bare Si(100), with buckled dimers (p(2×2)) versus dried amorphous SiO2, with strained, exposed Si and 1.4 free OH per nm², initial uptake of Ge2H6 with no inhibitor, under 10 Pa of precursor; transition-state theory on HSE06-D3(BJ)//r²SCAN+rVV10 (no better than guessing on published processes) (remark: r2SCAN+rVV10 missed its lab check on sticking probabilities; first steps on ideal surfaces, not a film's selectivity; one patch of a glass that a learned potential made; the limits are for a further step that takes 1 s or no time; the slab has a lower form; this approach missed its lab check on selectivity); lower limit of log10 of the uptake rate on bare Si over that on dried SiO2 (400 °C): 5.5; lower limit of log10 of the uptake rate on bare Si over that on dried SiO2 (500 °C): 5.3; lower limit of log10 of the uptake rate on bare Si over that on dried SiO2 (600 °C): 4.3; upper limit of log10 of the uptake rate on bare Si over that on dried SiO2 (400 °C): 8.8; upper limit of log10 of the uptake rate on bare Si over that on dried SiO2 (500 °C): 8.1; upper limit of log10 of the uptake rate on bare Si over that on dried SiO2 (600 °C): 7.8